According to r²SCAN+rVV10, MoO3-II [P21/m] (-0.5% biaxial strain in the (001) plane) has a maximum first-shell bond length around molybdenum of 1.935 Å and an out-of-plane strain ε⊥ for the (001) orientation of 0.723 %.
At the DFT-r2SCAN level, Ta2MoGe2Si4 [#5] (at 9 GPa) shows a maximum first-shell bond length around molybdenum of 2.808 Å and a volume strain εV of -4.264 %.
According to DFT-r2SCAN, WMo2 [#2] (at 5 GPa) has a maximum first-shell bond length around molybdenum of 2.726 Å and a volume strain εV of -1.654 %.
According to DFT-r2SCAN, VMo4Sn [Cmmm] (at 6 GPa) has a maximum first-shell bond length around molybdenum of 3.250 Å and a volume strain εV of -2.490 %.